Computed values

(1 1 0)-oriented ordered In₀.₇₅Al₀.₂₅P surface [P4̄3m] by HSE06, as a correction to r²SCAN+rVV10 → HSE06 ionisation potential (IP) 5.79 eV, depth of the HSE06 conduction band edge below the vacuum level at the most stable surface 3.72 eV
SrZrO3 [R3m], (11-20) surface by r²SCAN+rVV10 (remark: the crystal distorts in a learned potential) → semilocal EA 2.25 eV, E_vac − E_VBM (semilocal DFT) 6.25 eV
double perovskite Sr₂ErMoO₆ by r²SCAN+rVV10 (remark: 4f moments left out; the magnetic order is undecided) → maximum local magnetic moment 0.51 Bohr magnetons, magnetic polarization J 0.09 T, energy gain of the FM state over the most stable alternative spin configuration 2 meV per magnetic atom
(101̄2)-oriented BaSn₃O₄ surface [P6̄2c] by the study of adsorption in HSE06 (starting from r²SCAN+rVV10's structures) → ΔE_H* (HSE06) -0.03 eV
CdInSbTe [Pmn2₁] by HSE → calculated minimum direct band gap 0.86 eV, calculated energy gap including spin-orbit interaction 0.64 eV
MgAl2Po4 [P-3m1] by r²SCAN+rVV10 → net magnetic moment μ 0.00 μ_B/atom
Al₂SnO₅ [C2/c] by r²SCAN+rVV10 → hole self-trapping energy 0.84 eV, hole polaron level above the VBM 2.26 eV
CuHg2GaSe4 [I-4], (101) surface by r²SCAN → specific surface energy 0.38 J m-2
Zn2FeCr3O8 [R-3m] by r²SCAN+U → net magnetic moment μ 0.00 μ_B/atom
RuIn32As7P24 [P1] by HSEsol (remark: the magnetic order is undecided) → net magnetic moment μ 0.02 μ_B/atom
(1 0 1)-oriented ordered BaHf₀.₁₂₅Ti₀.₈₇₅O₃ surface [I4mm] by r²SCAN → specific surface energy 1.30 J m-2
NaAcS₂ [I4₁/amd] by r²SCAN+rVV10 → mass density 4.79 g/cm3, decomposition energy ΔEd (compound minus competing phases) -12 meV per atom, E_coh per atom 4.89 eV per atom
Ti₃N₂ [R3̄c] by GGA-PBEsol → shear elastic modulus 148 GPa, Young's modulus 370 GPa
Ca₃La₂Ag₃GaF₁₈ [P1], without spin polarization by PBE0 → heat of formation -3.26 eV per atom
(101̄4)-oriented ordered Hf₀.₅Zr₀.₅N surface [R3̄m] by r²SCAN (remark: on (10−14), with the saddle 0.46 eV below the gas) → Ea(H₂O(g) dissociative adsorption, r2SCAN) 0.00 eV
Li2IrGa [F-43m], (110) surface by r²SCAN → electron work function 3.69 eV
(0 0 1)-oriented Ti₂NbTl surface [P4/mmm] by r²SCAN (remark: on the Ti side of (001), next to Ti) → kinetic barrier to dissociation of surface-bound H₂O with the r2SCAN meta-GGA 0.14 eV, DFT-r2SCAN transition-state energy for bond cleavage in H₂O -0.712 eV
(3 0 1)-oriented Cu₈Ag surface [I4/mmm] by r²SCAN (remark: on (301), next to Cu) → Ea(H₂O(g) dissociative adsorption, r2SCAN) 0.82 eV, kinetic barrier to dissociation of surface-bound H₂O with the r2SCAN meta-GGA 1.17 eV, DFT-r2SCAN transition-state energy for bond cleavage in H₂O 0.82 eV, r2SCAN dissociative adsorption energy of H₂O (adjacent fragments) -0.50 eV
(112̄3)-oriented Mg₂PtCu₃ surface [R3̄m] by r²SCAN → specific surface energy 1.49 J m-2
BiCd₄O(BO₃)₃ [Cm] by r²SCAN → heat of formation -1.86 eV per atom
MgZrGa₂ [P4/mmm] by r²SCAN → mass density 5.94 g/cm3, decomposition energy ΔEd (compound minus competing phases) 5 meV per atom, E_coh per atom 3.75 eV per atom, density of states at the Fermi energy 0.27 per eV per atom
ordered Mg₀.₂₅Cd₀.₇₅Te [P4̄3m] by HSEsol → net magnetic moment μ 0.00 μ_B/atom
Nb₃Sb₂Te₅ [I4̄3m] by r²SCAN → net magnetic moment μ 0.00 μ_B/atom
K₂ZnCl₄ [Pnma] by HSE → calculated minimum direct band gap 5.96 eV